{"formula": "post-perovskite MgGeO3", "sg": "Cmcm", "case": "In substituting for Mg, 1 in 6", "xc": "r2SCAN", "cell parameter a [angstrom]": 2.865, "length of lattice vector b [angstrom]": 9.478, "lattice parameter c [angstrom]": 7.008, "average distance from the impurity site to the 8 nearest atoms [angstrom]": 2.304, "relative change in mean atomic volume [%]": 4.681}
{"formula": "ordered Mg0.2Cd0.8Se", "case": "(010) thin film, about 9 Å thick ({110} on the underlying cubic axes), with S for the outermost Se", "xc": "PBEsol+D3", "conduction band minimum below the vacuum level [eV]": 4.37}
{"formula": "Au2Ag3In2", "sg": "C2/m", "xc": "PBEsol", "bulk modulus B_0 [GPa]": 107}
{"formula": "ordered Hg0.125Zn0.875Se", "sg": "No. 6", "case": "neutral V_Se (site 5 of 8), 32-atom cell", "xc": "PBE0", "calculated maximum gap around the Fermi energy [eV]": 2.301, "calculated energy gap between occupied and unoccupied states [eV]": 2.301}
{"formula": "RhMn2NiSe8", "sg": "C2/m", "xc": "HSE06", "remark": "not the ground state; doubtful: it includes the strain energy of another functional's geometry", "ΔH_f [eV per atom]": -0.45}
{"formula": "Ta2WAl", "sg": "No. 123", "case": "Zn_Al, 1 in 8", "xc": "r2SCAN+SOC", "average DOS within approximately ±0.4 eV of the Fermi level [states/eV per atom]": 0.512}
{"formula": "(10-10)-oriented CoAl5 surface", "sg": "No. 164", "case": "7.3 Å film", "xc": "r2SCAN", "net magnetic moment μ [μB/atom]": 0.23}
{"formula": "orthorhombic ZnSiN2", "sg": "Pna21", "case": "Cu substituting for Zn, 1 in 8", "xc": "SevenNet-0 (machine-learned potential)", "ΔE_sub [eV]": 1.62}
{"formula": "KRuO3", "sg": "No. 166", "xc": "SCAN+rVV10", "remark": "doubtful: it includes the strain energy of another functional's geometry", "ΔH_f [eV per atom]": -1.43}
{"formula": "Rb2CoI4", "sg": "P21/m", "case": "neutral Rb vacancy (11-fold site), 28-atom cell", "xc": "r2SCAN", "mean outward NN displacement Δr around the defect [angstrom]": 0.066, "largest displacement of a host atom [angstrom]": 0.271}
{"formula": "(100)-oriented ordered Cd0.4Zn0.6S surface", "sg": "No. 5", "case": "13.2 Å film", "xc": "PBEsol+D3(BJ)", "conduction band minimum below the vacuum level [eV]": 4.53}
{"formula": "NbPt2", "sg": "No. 139", "xc": "PBEsol", "calculated bandgap [eV]": 0.00}
{"formula": "La2AlGaO6", "sg": "P21/c", "xc": "HISS", "calculated bandgap [eV]": 6.13}
{"formula": "Au5Ag6Ga", "case": "(001) film, about 12 Å thick ({110} on the underlying tetragonal axes), with In for the outermost Ag", "xc": "PBEsol", "remark": "doubtful", "work function Φ [eV]": 4.31}
{"formula": "Sn3SiO8", "sg": "P3", "xc": "r2SCAN-L", "volume per atom [Å3/atom]": 21.4}
{"formula": "Fe3Ir", "sg": "No. 123", "case": "Ni_Ir, 1 in 8", "xc": "r2SCAN+rVV10", "ΔE_sub [eV]": 0.54}
{"formula": "Ti2Nb2C3N", "sg": "R-3m", "xc": "SevenNet-0 (machine-learned potential)", "frequency of the lowest Γ-point optical mode (negative values denote imaginary frequencies) [cm-1]": 94.39}
{"formula": "B1 ScN", "case": "Ru_Sc, 1 in 16", "xc": "rVV10", "total spin moment m_s of the cell [Bohr magnetons]": 1, "maximum local spin moment [Bohr magnetons]": 0.552}
{"formula": "CaLa3Se4", "sg": "No. 221", "case": "neutral Se_Ca, 32-atom cell", "xc": "HISS", "average DOS within approximately ±0.4 eV of the Fermi level [states/eV per atom]": 0.254}
{"formula": "Zr3N", "sg": "No. 167", "case": "neutral B_i, 32-atom cell, N-rich", "xc": "rev-vdW-DF2", "remark": "doubtful: it includes the strain energy of another functional's geometry", "defect formation energy [eV]": -0.67}
{"formula": "HfTaTe", "sg": "No. 129", "xc": "LDA", "remark": "doubtful", "average DOS within approximately ±0.4 eV of the Fermi level [states/eV per atom]": 0.667}
{"formula": "ordered Cd0.5Zn0.5Te", "sg": "No. 115", "case": "neutral O_i, 32-atom cell, from the pure elements", "xc": "HSE06", "remark": "doubtful", "defect formation energy [eV]": -0.19}
{"formula": "ordered Al0.5Ga0.5GeSe", "sg": "No. 10", "xc": "r2SCAN+D3(BJ)", "volume per atom [Å3/atom]": 24.1}
{"formula": "cubic Laves phase TaCo2", "case": "Ti_Co, 6.25% Ti", "xc": "LDA", "average DOS within approximately ±0.4 eV of the Fermi level [states/eV per atom]": 1.439, "spin polarization ratio near the Fermi energy [%]": -5.44, "total spin moment m_s of the cell [Bohr magnetons]": 2.621, "maximum local spin moment [Bohr magnetons]": 0.286}